formula; theory; shortest Ir–Al bond length between adsorbate and surface [Å]; minimum Ir(ads)-Ir(surf) bond distance [Å]; shortest C–Ir bond length between adsorbate and surface [Å]; longest Ir-C bond length in the adsorbate [Å]; d_C–C of the adsorbed species [Å]; adsorbate C–O bond length [Å]
Ir(CH₂CHCH₂)(CO) adsorbed on IrAl(110) exposing both Al and Ir atoms; rev-vdW-DF2; 2.42; 2.74; 2.03; 2.20; 1.42; 1.19